According to ωB97M-V//r2SCAN+rVV10, the reaction O-H* + Ru(acac)2(CO)2 → O-Ru(acac)(CO)2* + Hacac (Ru(acac)2(CO)2 = bis(acetylacetonato)dicarbonylruthenium) at a full inhibitor layer of acetic acid (bound by AcOH + OH* → C2H3O2* + H2O; 3.4 per nm²), less one molecule per cell, on OH-terminated amorphous SiO2 (4.1 OH nm⁻²) (1.45 nm² supercell) (remark: not checked against measurements; one patch of a glass that a learned potential made; the slab has a lower form) has an E_TS relative to the separated reactants of 0.25 eV, an activation barrier from the adsorbed state of 1.31 eV, a shift of the transition-state energy by the inhibitor, inhibited less uninhibited surface, each at its best site of 0.47 eV, a reaction energy with the products still adsorbed, referenced to the separated reactants of -0.60 eV and a ΔE, separated reactants → separated products of 0.67 eV. According to LAK on r2SCAN geometries, an O atom (neighbours Ga at 1.82 Å (which has 3 O), Ga at 1.88 Å (3 O), Zn at 2.01 Å (4 O); 2.4 Å from the defect) at an O vacancy holding one H (charge 0; as H on metal; the missing O was bonded to 1 In and 2 Ga; nearest metals Ga at 1.6 Å, In at 2.1 Å, Ga at 2.4 Å, In at 3.5 Å and Zn at 3.5 Å) in amorphous InGaZnO4 of low density (5.53 g/cm³) (remark: not checked against measurements; a learned potential made the glass; this form is never the stable one in HSE06) has an isotropic component of the ¹⁷O hyperfine tensor of -45.3 MHz, a principal value of A(¹⁷O) with the smallest magnitude of -34.4 MHz, a ¹⁷O HFC tensor principal value of intermediate magnitude of -34.6 MHz and a principal ¹⁷O hyperfine coupling constant of largest magnitude of -67.0 MHz. At the harmonic transition-state theory on optB88-vdW//rev-vdW-DF2 level, the reaction Mo(CH2CHCH2)Cp(CO)2* → Mo(CH2CHCH2)Cp(CO)* + CO* on Mo(110) precovered with 4.6 O per nm² (1.75 nm² cell) (remark: the same calculation in rev-vdW-DF2 missed its lab check on clean surfaces' barriers; may be too fast, as any rise to the separated fragments isn't counted) shows a decadic logarithm of the forward rate coefficient in s⁻¹ at 200 °C of 10.6, a decadic logarithm of the forward rate coefficient in s⁻¹ at 300 °C of 11.0, a decadic logarithm of the forward rate coefficient in s⁻¹ at 400 °C of 11.3 and a log₁₀ of the reaction probability per gas-surface collision at 300 °C, without blocking by the layer of 0.0. According to RPBE//rev-vdW-DF2, the reaction Ru(CH2CHCHCH2)(CO)3(g) + 9/16 chd(g) → Ru(s) + 15/16 C6H6(g) + 13/16 CH2CHCHCH2(g) + 3/2 CO2(g) (chd: 1,3-cyclohexadiene) (remark: this method missed its lab check, putting depositions too far uphill) has a reaction energy (electronic) of -1.16 eV, a Gibbs free energy change at 200 °C for gaseous reactants and products each at 1 bar of -2.12 eV, a Gibbs free energy change at 300 °C for gaseous reactants and products each at 1 bar of -2.31 eV and a Gibbs free energy change at 400 °C for gaseous reactants and products each at 1 bar of -2.50 eV. At the r2SCAN molecular dynamics level, the recoil ejection of H from the surface of surface obtained by adding 1.7 HF units per nm² to clean Si(100) with p(2×2) dimer buckling (one trajectory with 3.681 eV imparted along the outward normal to H lying 0.07 Å below the uppermost atom and held to the surface by 1 H-Si bond, 1.18 nm² surface cell at 0 K) shows an out-of-plane kinetic energy of the hydrogen atom at 2.14 fs of 2.57 eV, an out-of-plane kinetic energy of the hydrogen atom at 4.97 fs of 1.15 eV, an out-of-plane kinetic energy of the hydrogen atom at 9.24 fs of 0.50 eV and an out-of-plane kinetic energy of the hydrogen atom at 15.36 fs of 0.24 eV. According to r2SCAN+rVV10 on rev-vdW-DF2 geometries, an ordered monolayer of the carboxylic acid C12H24O3 (R-COOH → RCOO* + H*, R = 11-hydroxyundecyl, H* on a surface anion) on (-111) face of bare monoclinic HfO2 (surface density 4.58 molecules per nm², 2 in each cell) (remark: not checked against measurements) has an average reaction energy per adsorbate (uncoated surface and gas as reference, negative = favourable) of -3.28 eV.